(100)-oriented orthorhombic MgLa2 surface [Cmcm, no. 63], 5.7 Å thick film
functional: HSE06
DOS near EF (about ±0.2 eV): 1.096 states/eV per atom

(11-20)-oriented hexagonal InBi surface [P-6m2, no. 187], 15.4 Å thick film
functional: PBEsol
DOS near EF (about ±0.2 eV): 0.454 states/eV per atom

monoclinic V2Te3 [C2/m, no. 12], two-dimensional crystal, 2-layer-thick film
functional: HSE06+D3(BJ)
DOS near EF (about ±0.2 eV): 0.310 states/eV per atom

(110)-oriented tetragonal Zr2CrZn surface [P4/mmm, no. 123], 9.2 Å thick film
functional: PBEsol
DOS near EF (about ±0.2 eV): 1.013 states/eV per atom
electron spin polarization in an energy window around EF: -25.98 %
max. atomic spin moment ms: 2.190 Bohr magnetons

Ga2GeBi [I-42d]
functional: HSE06
DOS near EF (about ±0.2 eV): 0.443 states/eV per atom

Y2Pt4InAl, film, in (10-10) orientation,, thickness ≈ 8 Å, Ni substituted for the outermost Pt
functional: MS0
DOS near EF (about ±0.2 eV): 0.642 states/eV per atom

(11-20)-oriented rhombohedral BaNiCu2 surface [R3m, no. 160], 4.2 Å thick film
functional: MS0
DOS near EF (about ±0.2 eV): 0.592 states/eV per atom

(100)-oriented tetragonal Sc2Ge surface [P4/nmm, no. 129], 10.1 Å thick film
functional: PBEsol
DOS near EF (about ±0.2 eV): 1.119 states/eV per atom

BaMg3 [Fm-3m], (110) surface, 16.5 Å film
functional: r2SCAN+SOC
DOS near EF (about ±0.2 eV): 0.707 states/eV per atom

Nb3Ru, film, in (010) orientation,, slab thickness ca. 9 Å, Miller indices {110} referred to the underlying cubic lattice
functional: r2SCAN
DOS near EF (about ±0.2 eV): 0.806 states/eV per atom

GdCu2Ge2 [I4/mmm], (100) surface, 4.0 Å film
functional: HSE06
remark: doubtful
DOS near EF (about ±0.2 eV): 0.244 states/eV per atom

(11-20)-oriented trigonal Al2C surface [P-3m1, no. 164], 4.6 Å thick film
functional: PBEsol
DOS near EF (about ±0.2 eV): 0.431 states/eV per atom